Computed values

La6RhSn2 intermetallic in P-62m, #189, (10-10) face, 14.7 Å film
functional: DFT (r2SCAN)
surface energy: 0.82 J/m2

Cd2HgZnTe4 in Amm2, B substituting for Zn, 1 in 4
functional: r2SCAN+D3(BJ)-ATM
remark: doubtful
substitution energy: 3.50 eV

ordered PdSi0.5Ge0.5Se3 in Cm, #8
functional: DFT-LDA
remark: doubtful: it includes the strain energy of another functional's geometry
formation energy: -0.30 eV/atom

ScAuIn5 intermetallic in P4/mmm, #123, point defect In_Au^×, 28-atom cell
functional: hybrid DFT (HSE06)
density of states within about 0.4 eV of the Fermi level: 0.369 states/eV per atom

SrPd3P (strontium palladium phosphide) in Pm, #6, point defect Se_P, 1 in 6
functional: DFT (PBEsol)
density of states within about 0.4 eV of the Fermi level: 0.351 states/eV per atom

Hf5N4 (hafnium nitride) in I4/m, #87, (100) face, 7.1 Å film
functional: DFT (r2SCAN)
work function: 2.68 eV

HfZrTaTe6 (hafnium zirconium tantalum telluride) in Cm, #8
functional: optB88-vdW
remark: doubtful: it includes the strain energy of another functional's geometry
formation energy: -0.66 eV/atom

YPt6Ga intermetallic in P4/mmm, #123, point defect Va_Pt^× (next to 2 Ga, 8 Pt and 2 Y), 32-atom cell, from the pure elements
functional: hybrid DFT (HSE06)
remark: doubtful: it includes the strain energy of another functional's geometry
formation energy: 1.51 eV